Calculated properties

monoclinic Ag2Al in C2/c by HSE06 → theoretical E_gap 0.00 eV
tetragonal ordered AlP0.4Sb0.6 in I-4m2, neutral aluminum vacancy defect (site 2 of 3), 50-atom cell, μi = μi(pure element) by PBEsol → formation energy 1.97 eV